crystal, system, method, remark, E_vac − E_CBM [eV]
WSeTe, 2D sheet, r2SCAN meta-GGA, doubtful, 3.11
In6Se5S, 2D sheet, DFT (PBE), doubtful, 4.49
PtS2, "2D sheet, +2% in-plane biaxial strain", DFT (PBEsol), -, 4.69
Pb2SSe, "2D sheet, +4% uniaxial strain along the shortest lattice vector", HSEsol, doubtful, 3.34
MoS2, "2D sheet, -1.2% in-plane biaxial strain", WC, -, 4.04
SnGeBi4Te8, "2D sheet, in-plane uniaxial ε = +2%, ⊥ shortest lattice translation, other dimensions kept constant", optB86b-vdW, doubtful, 5.16
WMoS3Se, "2D sheet, uniaxial strain of +1.6% in the sheet plane, transverse to the shortest primitive vector", r2SCAN meta-GGA, doubtful, 4.39
SnGeO2, "sheet, +2.4% uniaxial strain along a shortest lattice vector, other dimensions held", DFT (PBEsol), -, 2.59
Bi2Te3, 2D sheet, HSE06@PBE, -, 4.33
GeS, 2D sheet, r2SCAN meta-GGA, doubtful: it relaxed to a cell whose proportions differ from the given one's by over 8%, 3.30
LiO4Br, 2D sheet, PBE+D3(BJ), -, 5.06
CuCl2, "2D sheet, +0.5% in-plane biaxial strain", DFT (PBE), -, 6.38
WSSe, 2D sheet, HSE06@PBE, -, 3.40
PtSe2, "2D sheet, same cell size and shape as PtS2", DFT (PBEsol), -, 4.32
CrSBr, "2D sheet, uniaxial strain of +1.2% in the sheet plane, transverse to the shortest primitive vector", PBEsol+U, -, 6.01
ZnO, 2D sheet, DFT (PBEsol), -, 3.70